TaI5 adsorbate on the Al termination of Al3Ta(110) with an existing CH3 adlayer (7.2 CH3 nm⁻²), in-plane cell area 1.4 nm²
functional: rev-vdW-DF2
remark: the layer has a lower arrangement that the search missed
longest Ta-I bond length within the adsorbate: 2.72 Å

TaI5 adsorbed on H-precovered (13.8 nm⁻²) Si-terminated TaSi2(10-12), in-plane cell area 1.53 nm²
functional: rev-vdW-DF2
longest Ta-I bond length within the adsorbate: 2.73 Å